At the GW (G0W0 from r²SCAN) level, aluminium oxyfluoride (AlOF) (Pnma, no. 62) shows a computed electronic band gap of 9.56 eV.
According to r²SCAN+rVV10, P63/mmc BN(0001) on F-43m YNiBi(110) has an ideal work of separation (W$_{sep}$) of 0.386 J/m^2, a minimum atom–atom distance between film and substrate of 3.02 Å and a dipole potential step across the interface of -0.901 eV.
At the r²SCAN+rVV10 with HSE06 band edges level, CuGaO$_{2}$ (01$\bar{1}$2) on top of PbSe (100) shows a VBO (CuGaO$_{2}$ − PbSe) of -0.558 eV and a CBO (CuGaO$_{2}$ − PbSe) of 1.57 eV.
At the r²SCAN+rVV10 level, the HfS$_{3}$ (001)/KF (100) interface shows an ideal work of separation (W$_{sep}$) of 0.231 J/m^2, a minimum atom–atom distance between film and substrate of 3.37 Å and a dipole potential step across the interface of 0.151 eV.
According to r²SCAN+rVV10 with HSE06 band edges, Sr$_{4}$P$_{2}$O (101) on top of Li$_{2}$Te (111) has a VBO (Sr$_{4}$P$_{2}$O − Li$_{2}$Te) of 1.52 eV and a CBO (Sr$_{4}$P$_{2}$O − Li$_{2}$Te) of 0.510 eV.
According to r²SCAN+rVV10, the TaAs$_{2}$ (20$\bar{1}$)/CaO$_{2}$ (001) interface has a minimum atom–atom distance between film and substrate of 1.70 Å and a dipole potential step across the interface of 0.759 eV.
At the r²SCAN+rVV10 with HSE06 band edges level, the LiCl (110)–Al (111) interface shows a Schottky barrier Φ$_{n}$ of 3.72 eV.
At the r²SCAN+rVV10 with HSE06 band edges level, Ti$_{2}$AlC (0001)/hexagonal BN (0001) (remark: this method failed a lab check: a barrier's change between two metals on one substrate) shows a Schottky barrier Φ$_{n}$ of 1.87 eV and a Schottky barrier Φ$_{p}$ of 3.65 eV.
According to DFT-HSE06, YIn(BO$_{3}$)$_{2}$ (R$\bar{3}$, no. 148) has a computed electronic band gap of 5.83 eV.
According to r²SCAN+rVV10, the Na (110)/PtAl (110) interface has an ideal work of separation (W$_{sep}$) of 1.54 J/m^2, a minimum atom–atom distance between film and substrate of 2.81 Å and a contact potential difference Φ(Na) − Φ(PtAl) of -1.84 eV.
At the r²SCAN+rVV10 level, P63/mmc Tm(0001) on Fm-3m Co2FeSi(111) shows an ideal work of separation (W$_{sep}$) of 4.66 J/m^2, a minimum atom–atom distance between film and substrate of 2.39 Å and a contact potential difference Φ(Tm) − Φ(Co$_{2}$FeSi) of -0.953 eV.
According to r²SCAN+rVV10 with HSE06 band edges, R-3c TeO3(11-20) on F-43m InP(110) has a VBO (TeO$_{3}$ − InP) of -2.52 eV and a CBO (TeO$_{3}$ − InP) of -0.750 eV.
According to r²SCAN+rVV10, the HfO$_{2}$ (010) [Pbca]/BaSe$_{3}$ (001) interface has an ideal work of separation (W$_{sep}$) of 1.19 J/m^2, a minimum atom–atom distance between film and substrate of 2.69 Å and a dipole potential step across the interface of 0.189 eV.
According to r²SCAN+rVV10, the hexagonal BN (0001)/CaGa$_{4}$O$_{7}$ (20$\bar{1}$) interface has an ideal work of separation (W$_{sep}$) of 0.293 J/m^2, a minimum atom–atom distance between film and substrate of 2.38 Å and a dipole potential step across the interface of -0.992 eV.
At the r²SCAN+rVV10 level, the BeTe (110)/KTaO$_{3}$ (110) interface shows an ideal work of separation (W$_{sep}$) of 1.30 J/m^2, a minimum atom–atom distance between film and substrate of 1.58 Å and a dipole potential step across the interface of 1.55 eV.
At the r²SCAN+rVV10 with HSE06 band edges level, MgGeP$_{2}$ (001) on top of InP (100) shows a VBO (MgGeP$_{2}$ − InP) of -0.272 eV and a CBO (MgGeP$_{2}$ − InP) of 0.431 eV.